| crystal | symmetry | system | functional | elastic constant C44 [GPa] |
|---|---|---|---|---|
| cubic GaGe | F-43m, cubic | keeping the SnGe lattice | DFT (LDA) | 13.48 |